{"compound": "AgCl6RbSn", "space_group": "P312, No. 149", "method": "GGA-PBEsol", "remark": "doubtful", "reciprocal of the direction-averaged inverse hole effective mass [m_e]": 4.350}
{"compound": "CN4Zr2", "space_group": "P-3m1, No. 164", "method": "LDA", "reciprocal of the direction-averaged inverse hole effective mass [m_e]": 2.836, "shear modulus (VRH average) [GPa]": 30.90, "Young's modulus E in the Hill approximation [GPa]": 87.72, "elastic stiffness c11 [GPa]": 248.6, "elastic stiffness c12 [GPa]": 152.9}
{"compound": "HfMgO5Si", "space_group": "Cc, No. 9", "method": "GGA-PBEsol", "remark": "doubtful", "reciprocal of the direction-averaged inverse hole effective mass [m_e]": 4.087}
{"compound": "Li2S4ScY", "space_group": "P2/m, No. 10", "method": "EV93", "reciprocal of the direction-averaged inverse hole effective mass [m_e]": 0.873}
{"compound": "Br6PtSe2", "space_group": "P-1, No. 2", "method": "rev-vdW-DF2", "remark": "doubtful", "reciprocal of the direction-averaged inverse hole effective mass [m_e]": 0.713}
{"compound": "Cd2MgO4Zn", "space_group": "R3m, No. 160", "method": "AM05+U", "remark": "doubtful: the gap is so narrow that the bands may be inverted", "reciprocal of the direction-averaged inverse hole effective mass [m_e]": 0.398}
{"compound": "InPSi", "space_group": "R3m, No. 160", "method": "LDA", "reciprocal of the direction-averaged inverse hole effective mass [m_e]": 0.180}
{"compound": "CsK2Au3", "space_group": "P4/mmm", "method": "TASK", "reciprocal of the direction-averaged inverse hole effective mass [m_e]": 0.241}
{"compound": "Ba2F6Mg", "space_group": "P-3m1, No. 164", "method": "r2SCAN+D4", "reciprocal of the direction-averaged inverse hole effective mass [m_e]": 1.734}
{"compound": "Mg3S2Te2Zn", "space_group": "C2, No. 5", "method": "PBEsol+D3(BJ)+U", "reciprocal of the direction-averaged inverse hole effective mass [m_e]": 0.574}
{"compound": "CuNO3", "space_group": "R-3c, No. 167", "method": "PBEsol+U", "remark": "doubtful", "reciprocal of the direction-averaged inverse hole effective mass [m_e]": 2.754}
{"compound": "Ca2CdTe4Zn", "space_group": "I-4, No. 82", "method": "r²SCAN", "reciprocal of the direction-averaged inverse hole effective mass [m_e]": 0.869}
{"compound": "Cd2Hg2S3Se", "space_group": "Pmm2", "method": "r²SCAN", "reciprocal of the direction-averaged inverse hole effective mass [m_e]": 0.168}
{"compound": "Ca2O4Si", "space_group": "Pbam, No. 55", "method": "mBJ", "reciprocal of the direction-averaged inverse hole effective mass [m_e]": 2.463}
{"compound": "AlCu2GaSe2Te2", "space_group": "C2, No. 5", "method": "r2SCAN+D4", "reciprocal of the direction-averaged inverse hole effective mass [m_e]": 0.269, "ω_max(Γ) of the simulation cell [cm^-1]": 335.4, "mixing enthalpy with respect to I212121 CuAlSeTe and I212121 CuGaSeTe [meV per atom]": 0.819}
{"compound": "CuGa2LiS3Se", "space_group": "Cm, No. 8", "method": "r2SCAN+D3(BJ)-ATM", "remark": "doubtful", "reciprocal of the direction-averaged inverse hole effective mass [m_e]": 0.662}
{"compound": "HfPt2S2Se4", "space_group": "C2/m", "method": "r2SCAN+SOC", "reciprocal of the direction-averaged inverse hole effective mass [m_e]": 0.639}
{"compound": "AsMgSbSn", "space_group": "R3m, No. 160", "method": "r2SCAN+D3(BJ)", "reciprocal of the direction-averaged inverse hole effective mass [m_e]": 0.148}
{"compound": "AgBiF2Se", "space_group": "Cmcm, No. 63", "method": "r²SCAN", "reciprocal of the direction-averaged inverse hole effective mass [m_e]": 0.508, "ω_max(Γ) of the simulation cell [cm^-1]": 372.2}
{"compound": "LiTaO2", "space_group": "P63/mmc", "method": "GGA-PBEsol", "reciprocal of the direction-averaged inverse hole effective mass [m_e]": 0.644, "shear modulus (VRH average) [GPa]": 115.3, "Young's modulus E in the Hill approximation [GPa]": 282.9, "elastic stiffness c11 [GPa]": 480.6, "elastic stiffness c12 [GPa]": 119.3}
{"compound": "LiTiRhSn", "space_group": "F-43m", "method": "LDA", "remark": "doubtful", "reciprocal of the direction-averaged inverse hole effective mass [m_e]": 1.077}
{"compound": "ZnCdSn2P3As", "space_group": "P1", "method": "r²SCAN", "reciprocal of the direction-averaged inverse hole effective mass [m_e]": 0.157}
{"compound": "AuBa2InO4", "space_group": "P4/mmm, No. 123", "method": "GGA-PBEsol", "remark": "doubtful", "reciprocal of the direction-averaged inverse hole effective mass [m_e]": 1.851}
{"compound": "BaCdOPo", "space_group": "P63mc", "method": "TASK", "reciprocal of the direction-averaged inverse hole effective mass [m_e]": 0.327}
{"compound": "HgHfCl6", "space_group": "R-3", "method": "TASK", "reciprocal of the direction-averaged inverse hole effective mass [m_e]": 2.048}
{"compound": "As2Mg", "space_group": "I4122, No. 98", "method": "WC", "reciprocal of the direction-averaged inverse hole effective mass [m_e]": 0.241}
{"compound": "Bi2CsKO4", "space_group": "C2, No. 5", "method": "r2SCAN+D3(BJ)", "reciprocal of the direction-averaged inverse hole effective mass [m_e]": 1.802, "ω_max(Γ) of the simulation cell [cm^-1]": 556.4, "mixing enthalpy with respect to C2/c KBiO2 and C2/c CsBiO2 [meV per atom]": 30.54}
{"compound": "MoS4Sr", "space_group": "I41/a, No. 88", "method": "LDA+U", "reciprocal of the direction-averaged inverse hole effective mass [m_e]": 1.075, "shear modulus (VRH average) [GPa]": 11.22, "Young's modulus E in the Hill approximation [GPa]": 31.05, "elastic stiffness c11 [GPa]": 63.87, "elastic stiffness c12 [GPa]": 36.42}
{"compound": "NbO4Sc", "space_group": "C2/m, No. 12", "method": "LDA", "remark": "doubtful", "reciprocal of the direction-averaged inverse hole effective mass [m_e]": 5.116}
{"compound": "AlAs2GaO8", "space_group": "I-4m2, No. 119", "method": "PBEsol+D3", "reciprocal of the direction-averaged inverse hole effective mass [m_e]": 1.799, "ω_max(Γ) of the simulation cell [cm^-1]": 876.4}
{"compound": "NaCaTeI", "space_group": "R3m", "method": "LDA", "reciprocal of the direction-averaged inverse hole effective mass [m_e]": 0.697}
{"compound": "Al2GaTe3", "space_group": "C2/m, No. 12", "method": "rMGGAC", "reciprocal of the direction-averaged inverse hole effective mass [m_e]": 0.546}